DFT results

Q: What does r2SCAN meta-GGA give for Sn2Ir(331) surface (Fm-3m)?
A: The surface formation energy is 0.97 J/m2.

Q: What does r2SCAN meta-GGA give for the (01-12) surface of Ba3Bi2TeO9 (P-3c1)?
A: The surface formation energy is 0.68 J/m2.

Q: What does r2SCAN meta-GGA give for the (321) surface of CaAg9Al2 (I41/amd)?
A: The surface formation energy is 0.96 J/m2.

Task: estimate the r2SCAN meta-GGA result for CuMn2Ti3P6O24(-111) surface (P1) (remark: may be polar).
Answer: surface formation energy 1.30 J/m2

Q: What does r2SCAN meta-GGA give for Sn9TiO20(10-1) surface (C2/m)?
A: The surface formation energy is 1.20 J/m2.

Q: What does r2SCAN+rVV10 give for BiKTe2(10-17) surface (R-3m)?
A: The surface formation energy is 0.37 J/m2.

Task: estimate the r2SCAN meta-GGA result for the (110) surface of Ca2HfO4 (Pbam).
Answer: surface formation energy 1.29 J/m2

Q: What does r2SCAN meta-GGA give for the (310) surface of Zr5S2 (C2/c)?
A: The surface formation energy is 1.46 J/m2.